DFT results

crystal & space group & theory & remark & result \\
\hline
monoclinic Co$_2$NiSe$_4$ & C2/m & BEEF-vdW & - & density of states N(E) averaged over approximately E$_F$ ± 0.2 eV 0.673 states/eV per atom \\
SnTe2 & P63mc & HSE06+D3(BJ) & doubtful & density of states N(E) averaged over approximately E$_F$ ± 0.2 eV 0.211 states/eV per atom \\
InNTi$_2$ MAX phase & - & PBEsol & - & density of states N(E) averaged over approximately E$_F$ ± 0.2 eV 0.557 states/eV per atom \\
palladium monoselenide & R-3m & optB88-vdW & - & density of states N(E) averaged over approximately E$_F$ ± 0.2 eV 0.621 states/eV per atom; mean Fermi velocity ⟨v$_F$⟩ 5.891 10⁵ m/s \\